First-principles data

Crystal	Symmetry	Case	Theory	He vibrational energy ħω (lowest of three modes, frozen host lattice) [meV]	He LVM energy (middle of 3 modes, fixed host) [meV]	Highest of the three localised-mode energies of helium (frozen host) [meV]
TiSi	Pnma	He trapped at a vacancy of Si, He next to 3 Ti	DFT-r2SCAN	34	39	83